Calculated properties

r2SCAN+U shifted to the HSE06 gap run on Li4Mn(BO3)2 [Pnnm] finished: onset of direct absorption at 1 per μm = 5.92 eV, calculated onset above band gap = 1.01 eV, onset of direct absorption at 10 per μm = 6.92 eV, direct absorption at 589 nm = 0.00 per μm, efficiency of an ideal solar cell 0.5 μm thick by direct absorption = 0.0 %
r2SCAN shifted to the HSE06 gap run on F1 O3 P1 Sr1 [P2_1/c] finished: onset of direct absorption at 1 per μm = 8.30 eV, calculated onset above band gap = 0.86 eV, onset of direct absorption at 10 per μm = 9.27 eV, direct absorption at 589 nm = 0.00 per μm, efficiency of an ideal solar cell 0.5 μm thick by direct absorption = 0.0 %
r2SCAN shifted to the HSE06 gap run on Mg4 S6 Si1 [Cc] finished: onset of direct absorption at 1 per μm = 4.59 eV, calculated onset above band gap = 0.78 eV, onset of direct absorption at 10 per μm = 5.39 eV, direct absorption at 589 nm = 0.00 per μm, efficiency of an ideal solar cell 0.5 μm thick by direct absorption = 0.0 %
r2SCAN shifted to the HSE06 gap run on Mg2 O10 P2 U1 [C2/m] finished: onset of direct absorption at 1 per μm = 4.17 eV, calculated onset above band gap = 0.32 eV, onset of direct absorption at 10 per μm = 4.63 eV, direct absorption at 589 nm = 0.00 per μm, efficiency of an ideal solar cell 0.5 μm thick by direct absorption = 0.0 %
r2SCAN shifted to the HSE06 gap run on F1 Mo1 O4 Tb1 [P2_1/c] (remark: 4f levels left out) finished: onset of direct absorption at 1 per μm = 5.40 eV, calculated onset above band gap = 0.12 eV, onset of direct absorption at 10 per μm = 5.47 eV, direct absorption at 589 nm = 0.00 per μm, efficiency of an ideal solar cell 0.5 μm thick by direct absorption = 0.0 %
r2SCAN shifted to the HSE06 gap run on Eu1 O4 Sb1 [P2_1/c] finished: onset of direct absorption at 1 per μm = 3.59 eV, calculated onset above band gap = 0.05 eV, onset of direct absorption at 10 per μm = 3.72 eV, direct absorption at 589 nm = 0.00 per μm, efficiency of an ideal solar cell 0.5 μm thick by direct absorption = 0.9 %
r2SCAN shifted to the HSE06 gap run on Ca2 In6 O12 Ra1 [P-6] finished: onset of direct absorption at 1 per μm = 3.72 eV, calculated onset above band gap = 0.20 eV, onset of direct absorption at 10 per μm = 4.54 eV, direct absorption at 589 nm = 0.00 per μm, efficiency of an ideal solar cell 0.5 μm thick by direct absorption = 0.6 %
r2SCAN+rVV10 shifted to the HSE06 gap run on C8H6O4 [P2_1/c] finished: onset of direct absorption at 1 per μm = 3.81 eV, calculated onset above band gap = 0.17 eV, onset of direct absorption at 10 per μm = 3.95 eV, direct absorption at 589 nm = 0.00 per μm, efficiency of an ideal solar cell 0.5 μm thick by direct absorption = 0.2 %
r2SCAN+rVV10 shifted to the HSE06 gap run on F6 Ge1 Zr1 [Cmme] finished: onset of direct absorption at 1 per μm = 6.15 eV, calculated onset above band gap = 0.22 eV, onset of direct absorption at 10 per μm = 6.85 eV, direct absorption at 589 nm = 0.00 per μm, efficiency of an ideal solar cell 0.5 μm thick by direct absorption = 0.0 %
r2SCAN+rVV10 shifted to the HSE06 gap run on Br3 Cl1 I4 Rb8 [R-3m] finished: onset of direct absorption at 1 per μm = 4.92 eV, calculated onset above band gap = 0.06 eV, onset of direct absorption at 10 per μm = 6.00 eV, direct absorption at 589 nm = 0.00 per μm, efficiency of an ideal solar cell 0.5 μm thick by direct absorption = 0.0 %
r2SCAN+rVV10 shifted to the HSE06 gap run on Cs1 Li2 Nb1 S4 [I-42m] finished: onset of direct absorption at 1 per μm = 3.09 eV, calculated onset above band gap = 0.10 eV, onset of direct absorption at 10 per μm = 3.37 eV, direct absorption at 589 nm = 0.00 per μm, efficiency of an ideal solar cell 0.5 μm thick by direct absorption = 3.5 %
r2SCAN shifted to the HSE06 gap run on RbLi2(BH4)3 [P6222] finished: onset of direct absorption at 1 per μm = 7.96 eV, calculated onset above band gap = 0.32 eV, onset of direct absorption at 10 per μm = 8.32 eV, direct absorption at 589 nm = 0.00 per μm, efficiency of an ideal solar cell 0.5 μm thick by direct absorption = 0.0 %
r2SCAN+U shifted to the HSE06 gap run on Cl4 Li1 U1 [I4_1/a] finished: onset of direct absorption at 1 per μm = 3.50 eV, calculated onset above band gap = 0.09 eV, onset of direct absorption at 10 per μm = 3.99 eV, direct absorption at 589 nm = 0.00 per μm, efficiency of an ideal solar cell 0.5 μm thick by direct absorption = 1.2 %
r2SCAN shifted to the HSE06 gap run on As1 O5 Sc1 Sr1 [C2/c] finished: onset of direct absorption at 1 per μm = 5.10 eV, calculated onset above band gap = 0.34 eV, onset of direct absorption at 10 per μm = 6.43 eV, direct absorption at 589 nm = 0.00 per μm, efficiency of an ideal solar cell 0.5 μm thick by direct absorption = 0.0 %
r2SCAN+rVV10 shifted to the HSE06 gap run on Ag1 Rb1 Se3 Th1 [Cmcm] finished: onset of direct absorption at 1 per μm = 3.07 eV, calculated onset above band gap = 0.30 eV, onset of direct absorption at 10 per μm = 3.55 eV, direct absorption at 589 nm = 0.00 per μm, efficiency of an ideal solar cell 0.5 μm thick by direct absorption = 4.2 %
r2SCAN shifted to the HSE06 gap run on Cr1 H6 Na2 Rb1 [Pnnm] finished: onset of direct absorption at 1 per μm = 4.42 eV, calculated onset above band gap = 0.42 eV, onset of direct absorption at 10 per μm = 5.04 eV, direct absorption at 589 nm = 0.00 per μm, efficiency of an ideal solar cell 0.5 μm thick by direct absorption = 0.0 %
r2SCAN shifted to the HSE06 gap run on O7 Rb2 U2 [P2_1/c] finished: onset of direct absorption at 1 per μm = 3.85 eV, calculated onset above band gap = 0.21 eV, onset of direct absorption at 10 per μm = 4.17 eV, direct absorption at 589 nm = 0.00 per μm, efficiency of an ideal solar cell 0.5 μm thick by direct absorption = 0.3 %
r2SCAN shifted to the HSE06 gap run on Lu2 O5 Ti1 [Pnma] finished: onset of direct absorption at 1 per μm = 5.03 eV, calculated onset above band gap = 0.18 eV, onset of direct absorption at 10 per μm = 5.18 eV, direct absorption at 589 nm = 0.00 per μm, efficiency of an ideal solar cell 0.5 μm thick by direct absorption = 0.0 %
r2SCAN+rVV10 shifted to the HSE06 gap run on NaAg2LaCl6 [R-3] finished: onset of direct absorption at 1 per μm = 4.92 eV, calculated onset above band gap = 0.13 eV, onset of direct absorption at 10 per μm = 5.00 eV, direct absorption at 589 nm = 0.00 per μm, efficiency of an ideal solar cell 0.5 μm thick by direct absorption = 0.0 %
r2SCAN shifted to the HSE06 gap run on Ca1 Mg2 N2 [P-3m1] finished: onset of direct absorption at 1 per μm = 3.31 eV, calculated onset above band gap = 0.05 eV, onset of direct absorption at 10 per μm = 4.14 eV, direct absorption at 589 nm = 0.00 per μm, efficiency of an ideal solar cell 0.5 μm thick by direct absorption = 2.2 %
r2SCAN shifted to the HSE06 gap run on K2CdAu4S4 [Ibam] finished: onset of direct absorption at 1 per μm = 3.44 eV, calculated onset above band gap = 0.60 eV, onset of direct absorption at 10 per μm = 3.67 eV, direct absorption at 589 nm = 0.00 per μm, efficiency of an ideal solar cell 0.5 μm thick by direct absorption = 1.5 %
r2SCAN+rVV10 shifted to the HSE06 gap run on C24H14N2 [P2_1] finished: onset of direct absorption at 1 per μm = 3.06 eV, calculated onset above band gap = 0.10 eV, onset of direct absorption at 10 per μm = 3.07 eV, direct absorption at 589 nm = 0.00 per μm, efficiency of an ideal solar cell 0.5 μm thick by direct absorption = 3.7 %
r2SCAN+U shifted to the HSE06 gap run on Ag2 Co3 O14 P4 [P-1] finished: onset of direct absorption at 1 per μm = 4.62 eV, calculated onset above band gap = 1.01 eV, onset of direct absorption at 10 per μm = 5.86 eV, direct absorption at 589 nm = 0.00 per μm, efficiency of an ideal solar cell 0.5 μm thick by direct absorption = 0.0 %
r2SCAN+rVV10 shifted to the HSE06 gap run on C20H14CdO10 [P-1] finished: onset of direct absorption at 1 per μm = 3.57 eV, calculated onset above band gap = 0.04 eV, onset of direct absorption at 10 per μm = 3.57 eV, direct absorption at 589 nm = 0.00 per μm, efficiency of an ideal solar cell 0.5 μm thick by direct absorption = 1.0 %
r2SCAN+U shifted to the HSE06 gap run on Ba1 Cr1 F6 Na1 [P312] finished: onset of direct absorption at 1 per μm = 6.09 eV, calculated onset above band gap = 0.14 eV, onset of direct absorption at 10 per μm = 8.72 eV, direct absorption at 589 nm = 0.00 per μm, efficiency of an ideal solar cell 0.5 μm thick by direct absorption = 0.0 %
r2SCAN+rVV10 shifted to the HSE06 gap run on C5H8Cu2N4 [Pna2_1] finished: onset of direct absorption at 1 per μm = 3.97 eV, calculated onset above band gap = 0.25 eV, onset of direct absorption at 10 per μm = 4.33 eV, direct absorption at 589 nm = 0.00 per μm, efficiency of an ideal solar cell 0.5 μm thick by direct absorption = 0.1 %
r2SCAN+U shifted to the HSE06 gap run on Co1 Lu2 O14 S2 Te2 [P-1] finished: onset of direct absorption at 1 per μm = 5.18 eV, calculated onset above band gap = 0.59 eV, onset of direct absorption at 10 per μm = 5.87 eV, direct absorption at 589 nm = 0.00 per μm, efficiency of an ideal solar cell 0.5 μm thick by direct absorption = 0.0 %
r2SCAN shifted to the HSE06 gap run on K2PbSc2O6 [C2/m] finished: onset of direct absorption at 1 per μm = 3.97 eV, calculated onset above band gap = 0.13 eV, onset of direct absorption at 10 per μm = 4.17 eV, direct absorption at 589 nm = 0.00 per μm, efficiency of an ideal solar cell 0.5 μm thick by direct absorption = 0.0 %
r2SCAN shifted to the HSE06 gap run on PbGaNbO5 [C2/c] finished: onset of direct absorption at 1 per μm = 3.74 eV, calculated onset above band gap = 0.32 eV, onset of direct absorption at 10 per μm = 4.18 eV, direct absorption at 589 nm = 0.00 per μm, efficiency of an ideal solar cell 0.5 μm thick by direct absorption = 0.6 %
r2SCAN+rVV10 shifted to the HSE06 gap run on C11H15BO3 [P-1] finished: onset of direct absorption at 1 per μm = 4.30 eV, calculated onset above band gap = 0.03 eV, onset of direct absorption at 10 per μm = 4.53 eV, direct absorption at 589 nm = 0.00 per μm, efficiency of an ideal solar cell 0.5 μm thick by direct absorption = 0.0 %
r2SCAN+rVV10 shifted to the HSE06 gap run on C10H13NO2S [P-1] finished: onset of direct absorption at 1 per μm = 5.06 eV, calculated onset above band gap = 0.09 eV, onset of direct absorption at 10 per μm = 5.12 eV, direct absorption at 589 nm = 0.00 per μm, efficiency of an ideal solar cell 0.5 μm thick by direct absorption = 0.0 %
r2SCAN shifted to the HSE06 gap run on Cu1 F7 Na2 Sc1 [Pnma] finished: onset of direct absorption at 1 per μm = 4.73 eV, calculated onset above band gap = 0.02 eV, onset of direct absorption at 10 per μm = 4.80 eV, direct absorption at 589 nm = 0.00 per μm, efficiency of an ideal solar cell 0.5 μm thick by direct absorption = 0.0 %